Computed values

TiTa$_2$Ge$_2$ (#127) by rMS-RPBEl (remark: doubtful: it includes the strain energy of another functional's geometry) -> enthalpy of formation -0.48 eV/atom
YCoZn$_4$ (#216) by DFT-HSE06 -> computed electronic band gap 0.00 eV
Ca$_2$LaPt$_2$PdGa$_3$ (#38), under 3 GPa by DFT-PBEsol -> density of states within about 0.2 eV of the Fermi energy 0.540 states/eV per atom
LiNaBi$_2$Te$_4$ (#74), Imma ordering, 46% unlike pairs by DFT (LDA) (remark: doubtful: it includes the strain energy of another functional's geometry) -> total energy with respect to the P2/m-ordered phase -0.453 meV/atom
ScPtAuCu (#47), under biaxial strain of +2.25% in the (001) plane by DFT (LDA) -> computed electronic band gap 0.00 eV
Hf$_3$Ni$_4$Zn$_2$ (#12) by r2SCAN+rVV10 -> mean atomic volume 14.6 Å3/atom
FeCoPt2 (Pmmm) by DFT-PBEsol -> cell parameter a 2.674 angstrom, lattice parameter b 3.685 angstrom, lattice parameter c 5.356 angstrom, calculated density 15.89 g/cm3, average nearest-neighbour interatomic distance 2.638 angstrom
RbNbCl$_6$ (#12) by PET-OMat-S (machine-learned potential) -> enthalpy of formation -1.67 eV/atom
TiVRh (#13), under 20 GPa by DFT-PBEsol -> mean atomic volume 12.9 Å3/atom
GeSSe (Ima2) by r2SCAN+D3(BJ) -> enthalpy of formation -0.35 eV/atom
Fr4ZnP2 (R-3m), on the lattice of Fr4CdP2 by DFT-r2SCAN -> average nearest-neighbour interatomic distance 3.118 angstrom, average Zn-site bond length (2 nearest neighbors) 2.219 angstrom
G-phase MnAl$_{12}$, -1.5% [111] uniaxial strain by MACE-MPA-0 (machine-learned potential) -> total energy per atom referenced to zero strain 1.402 meV/atom, applied uniaxial stress (σ > 0 for tension) -1.928 GPa
Na$_5$InF$_8$ (#82) by sX-LDA -> computed min. direct gap 6.928 eV
Ag$_3$Mn$_3$VS$_8$ (#166) by DFT-r2SCAN -> mean atomic volume 18.2 Å3/atom
Ba$_4$YSbSe$_8$ (#65) by MACE-MPA-0 (machine-learned potential) -> mean atomic volume 35.0 Å3/atom
Cd$_2$Al$_3$GaTe$_8$ (#5) by DFT (LDA) (remark: doubtful: it includes the strain energy of another functional's geometry) -> enthalpy of formation -0.37 eV/atom
Sc$_2$GeO$_4$ (#227) by DFT-PBEsol -> enthalpy of formation -2.80 eV/atom
MgAl$_2$Se$_2$Te$_2$ (#5) by DFT (LDA) -> conduction-band effective mass 0.23 mₑ
Fr$_3$RbBrCl$_3$ (#38) by DFT-HSE06 -> enthalpy of formation -1.97 eV/atom
BaMg$_2$La (#225) by GW (G0W0 from PBEsol) -> density of states within about 0.2 eV of the Fermi energy 0.949 states/eV per atom, mean magnitude of the group velocity on the Fermi surface 3.621 10⁵ m/s
Co$_6$NiPd (#6), Pm ordering, 56% unlike pairs by EAM (force field) -> total energy with respect to the Pmm2-ordered phase -1.034 meV/atom
BaRu$_2$Ge$_2$ (#70), under 3 GPa by DFT-PBEsol -> density of states within about 0.2 eV of the Fermi energy 0.278 states/eV per atom
C$_{10}$H$_{12}$N$_2$O$_8$S$_2$ (#2), under 0.5 GPa by PET-OMAD-S+D3(BJ) (machine-learned potential) -> frequency of the lowest Γ-point optical mode (negative values denote imaginary frequencies) 13.06 cm⁻¹
In$_4$Ga$_2$Te$_3$Se$_3$ (#156), under 4 GPa by rev-vdW-DF2 (remark: doubtful: the gap is so narrow that the bands may be inverted) -> conduction-band effective mass 0.23 mₑ